HISS predicts that a C dangling bond (backed by three Si) with added OH near the interface of SiO2 on the polar faces of 4H-SiC (1.0 Å into the 4H-SiC from interface 2, the C face, (000-1), of 4H-SiC against SiO2) (remark: one site in one model; the site was built around H, so may be tight; a lower structure may be missing; not checked against measurements) has an OH binding energy (positive = bound) vs. the free radical, charge state 0 before and after of 3.00 eV, a binding energy (positive if bound) relative to a free OH radical (Fermi level at the VBM of 4H-SiC) of 3.00 eV, a binding energy (positive if bound) relative to a free OH radical (Fermi level at mid-gap of 4H-SiC) of 3.00 eV and a binding energy (positive if bound) relative to a free OH radical (Fermi level at the CBM of 4H-SiC) of 1.52 eV.

transition-state theory on r2SCAN+rVV10 predicts that one H2O molecule in Al₂O₃ with an amorphous structure (at the limiting aperture of a single model cell, centered 1.7 Å from the closest atom of the undeformed glass, with a nearest contact of 1.87 Å from diffusant H to network O) (remark: not checked against measurements; a learned potential made the glass; for the intact gas, which may also react with the glass; the gas reacts beyond the saddle; a lower path may be missing; uncertain by an order of magnitude or more; a real film may be far more permeable) has a base-10 logarithm of the gas permeability of that cell in mol/(m·s·Pa) at 200 °C in the dilute limit of -38.6 and a base-10 logarithm of the gas permeability of that cell in mol/(m·s·Pa) at 400 °C in the dilute limit of -32.0.

r2SCAN + defect scattering theory gives magnesium on the aluminum site in cubic NiAl in Pm-3m (remark: not checked against measurements) a specific residual resistivity (dilute limit) of 0.816 μΩ cm per at.%.

optB88-vdW//rev-vdW-DF2 gives the surface reaction Al(CH₃CH(CH₂)CH₃)Br₂(ads) → Al(CH₃CH(CH₂)CH₃)Br(ads) + Br(ads) on aluminum-terminated Al₃Ta(110) (remark: the same calculation in rev-vdW-DF2 missed its lab check; the top lies below the separated reactants or products) an intrinsic activation energy of the surface step, from the adsorbed reactant of 0.35 eV and an energy of the activated complex relative to the reactant in the gas phase of -1.90 eV.

ωB97X-D3(BJ) gives gaseous BH(OH)⁻ (singlet, anion of: hydrido(hydroxo)boron) a ZPE correction of 0.624 eV.

detailed balance with unit sticking on rev-vdW-DF2 gives Pt(MeCp)(CH3)3 adsorbed on Si-terminated PtSi(011) (axes b < a < c) (remark: this method missed its lab check on binding energies) a log10(k_des/s⁻¹) at 200 °C of 8.1, a log10(k_des/s⁻¹) at 300 °C of 9.8 and a log10(k_des/s⁻¹) at 400 °C of 11.0.

HSE06-D3(BJ)//r2SCAN+rVV10 gives the reaction O-H* + Ru(cymene)(chd) → O-Ru(cymene)(chd·H)* (Ru(cymene)(chd) = (1,3-cyclohexadiene)(p-cymene)ruthenium) on β-Si₃N₄(0001) with 6.0 × 10¹⁴ cm⁻² OH and 6.0 × 10¹⁴ cm⁻² NH (1.50 nm² surface unit cell) (remark: r2SCAN+rVV10 missed its lab check on barriers; a lower path may exist; the slab has a lower form) a transition-state energy relative to the adsorbed state of 1.59 eV and a ΔE‡ relative to the separated reactants of 0.67 eV.

r2SCAN+rVV10 predicts that CoCp2 adsorbed on bare AlN(10-10) (coverage 1.08 per nm², reacted: split into CoC10H8 (on Al and N) and 2 × H (on N), 3 Co-C and 2 C-H bonds opened) (remark: not checked against measurements; other products may be lower) has an energy of reactive adsorption from the gas phase, negative for exothermic adsorption of -3.39 eV.

r2SCAN ΔSCF on r2SCAN+rVV10 geometries predicts that a C atom (in C4H11HfO3; bonded to 3 H and C; one of 2 alike) of the adsorbed product of the step O-Hf(OEt)3* + H2O → O-Hf(OH)(OEt)2* + EtOH (earlier: Hf(OEt)4 monomer binds at O-H and loses OEt as EtOH) on α-cristobalite SiO₂(101) slab with single (Q3) silanols at a coverage of 4.9 nm⁻² (coverage 0.61 × 10¹⁴ cm⁻²) (remark: not checked against measurements; the product may have lower forms) has a core-level C 1s binding-energy shift (relative to C bonded to 3 H and C in gaseous Hf(OEt)4) of -0.10 eV, an initial-state part of the C 1s shift (relative to C bonded to 3 H and C in gaseous Hf(OEt)4) of 0.46 eV and a final-state (screening) part of the C 1s shift (relative to C bonded to 3 H and C in gaseous Hf(OEt)4) of -0.56 eV.

r2SCAN+rVV10 predicts that a vacuum-separated ZrO₂ (001) slab containing 6 cation planes and constructed from the non-centrosymmetric orthorhombic structure (space group Pca2_1) (polar c axis, OH⁻ groups added to the positive face and H⁺ ions to the negative face, 1 of each per 27 Å² surface cell) (remark: not checked against measurements; sensitive to the arrangement of H; the k-mesh can miss a band edge) has an electron affinity (EA) based on the bulk conduction band edge, on the face with positive polarisation charge of 2.39 eV and an E_vac − E_CBM(bulk) at the negative polar face of 2.42 eV.

r2SCAN meta-GGA gives a Zn atom (bonded to 4 O; 2.89 Å from the defect) at interstitial H (charge +1; as a hydroxyl; nearest metals Zn at 2.5 Å, Zn at 2.6 Å, In at 2.8 Å, Zn at 2.9 Å and Zn at 3.0 Å) in amorphous In-Ga-Zn-O (In:Ga:Zn = 2:1:2) (remark: not checked against measurements; a learned potential made the glass; without the cell's charged background, about 0.2 eV higher per unit of positive charge; with the core hole its sign may differ) an initial-state zinc 1s core-electron binding energy minus its mean value in the film without defects of 0.07 eV and a ΔE_B(Zn 1s, initial state) with respect to the same site in the defect-free cell of 0.07 eV.

HSE06 hybrid DFT gives Li on Zn's site next to N on O's site in InGaZnO4 in P2/m (Ga and Zn ordered in rows, charge +3, spin 1/2, on the O site with 2 Ga and 2 Zn at a mean 1.99 Å, about C1 symmetry, nucleus: Li with 2 O at 1.74 to 1.80 Å, 1 N at 1.86 Å and 1 Ga at 2.59 Å, part of the defect, 1.86 Å from the atom with the most spin) a ⁷Li A-tensor eigenvalue with the smallest absolute value of 18.4 MHz, an intermediate-magnitude principal value of the ⁷Li hyperfine tensor of 18.7 MHz and a largest-magnitude principal value of the ⁷Li hyperfine tensor of 32.5 MHz.